{"formula": "trigonal Ti2HfCN2", "sg": "P-3m1", "xc": "TASK", "electronic density of states near the Fermi level (within about 0.4 eV) [states/eV per atom]": 0.313}
{"formula": "trigonal Ta2W4CN5", "sg": "P3m1", "case": "neutral W-site vacancy (V_W) (site 1 of 4), 48-atom cell", "xc": "TM", "electronic density of states near the Fermi level (within about 0.4 eV) [states/eV per atom]": 0.316}
{"formula": "Ti4C3Bi", "sg": "P63/mmc", "xc": "v2-sregTM", "electronic density of states near the Fermi level (within about 0.4 eV) [states/eV per atom]": 0.489}
{"formula": "orthorhombic Ti5B6", "sg": "Cmmm", "case": "substitutional Mo impurity at the Ti site (Mo_Ti) (site 3 of 3), 1 in 20", "xc": "r2SCAN+SOC", "remark": "doubtful: the average over energy may be far from the value at the Fermi level itself, and can even change the other way", "electronic density of states near the Fermi level (within about 0.4 eV) [states/eV per atom]": 0.397}
{"formula": "rhombohedral Ag4GeSb3Te8", "sg": "R-3m", "case": "substitutional Se impurity at the Te site (Se_Te) (next to 3 Ag and 3 Sb), 6.25% Se", "xc": "r2SCAN", "electronic density of states near the Fermi level (within about 0.4 eV) [states/eV per atom]": 0.260}
{"formula": "orthorhombic MgPt2Ga", "sg": "Fmmm", "xc": "rev-vdW-DF2", "electronic density of states near the Fermi level (within about 0.4 eV) [states/eV per atom]": 0.254}
{"formula": "Mg2VRh5B2", "sg": "P4/mbm", "xc": "r2SCAN", "electronic density of states near the Fermi level (within about 0.4 eV) [states/eV per atom]": 0.333, "spin polarization near E_F [%]": 31.23, "highest spin magnetic moment among all atomic sites [μB]": 0.695}
{"formula": "hexagonal palladium silicide", "sg": "P-62m", "case": "substitutional Mn impurity at the Si site (Mn_Si) (site 1 of 2), 16.7% Mn", "xc": "r2SCAN", "electronic density of states near the Fermi level (within about 0.4 eV) [states/eV per atom]": 0.305, "spin polarization near E_F [%]": 3.85, "net μ_spin per cell [μB]": 4.781, "highest spin magnetic moment among all atomic sites [μB]": 4.253}